Calculated properties

Calculations on Mg on the Al site (Mg_{Al}) (next to 3 As and 1 P) in In3Al3PAs5 (Pm, no. 6) (1 in 6) with DFT-r2SCAN yield a substitution energy E_sub of 0.56 eV. With DFT-HSE06, we obtain for a neutral Al monovacancy (V_{Al}) (site 7 of 7) in Al7P6As (R3m, no. 160) (56-atom cell) (remark: doubtful: the moment doesn't fit the electron count, so bands are partly filled on this k-mesh) a calculated largest spacing between adjacent energy levels near the Fermi level of 0.850 eV, a calculated E_LUMO − E_HOMO of 0.000 eV, a M_tot per cell of 1.5 μ_B and a largest on-site spin moment of 0.317 μ_B. Calculations on TiMn2Sb (Fm-3m, no. 225) with DFT-r2SCAN (remark: doubtful) yield an electronic density of states near the Fermi level (within about 0.4 eV) of 0.382 states/eV per atom, a spin polarization ratio near the Fermi energy of -34.52 % and a largest on-site spin moment of 3.458 μ_B. With DFT-HSE06, we obtain for a neutral O monovacancy (V_{O}) (site 4 of 10) in ordered MgHf0.5Ti1.5O5 (Cm, no. 8) (48-atom cell) a calculated largest spacing between adjacent energy levels near the Fermi level of 3.134 eV and a calculated E_LUMO − E_HOMO of 1.384 eV. Calculations on ZrIr2Si (Cmcm, no. 63) with DFT-r2SCAN yield a volume of 15.5 Å³ per atom. Calculations on L12 VRh3 with DFT-PBEsol yield an electronic density of states near the Fermi level (within about 0.4 eV) of 0.737 states/eV per atom. Calculations on a neutral W vacancy (site 3 of 3) in NbW3S5Se3 (P3m1) (36-atom cell, from the pure elements) with GAM (remark: doubtful: it includes the strain energy of another functional's geometry) yield a formation energy of 4.22 eV. Calculations on a neutral O monovacancy (V_{O}) (site 5 of 7) in Cd2P2O7 (P-1, no. 2) (44-atom cell, from the pure elements) with SevenNet-l3i5 (machine-learned potential) yield a formation energy of 4.31 eV. Calculations on Ba2IrCuO6 (I4/m, no. 87) with DFT-PBEsol (remark: not the ground state) yield a largest on-site spin moment of 1.025 μ_B. With DFT-HSE06, we obtain for neutral antisite Al on the As sublattice (Al_{As}) in ordered Ga0.8Al0.2P0.8As0.2 (I-4m2, no. 119) (50-atom cell, from the pure elements) (remark: doubtful: it includes the strain energy of another functional's geometry) a formation energy of 3.31 eV. With DFT-r2SCAN, we obtain for Mg substituting for Nb in Nb3Te (Pm-3n) (1 in 24) a lattice parameter along the a axis of 5.275 Å, a doped-site bond distance d_avg, averaged over the 14 nearest neighbours of 3.075 Å and a change in cell volume per atom of 0.418 %. With rev-vdW-DF2, we obtain for PtNi2Si3 (R3m, no. 160) an electronic density of states near the Fermi level (within about 0.4 eV) of 0.412 states/eV per atom.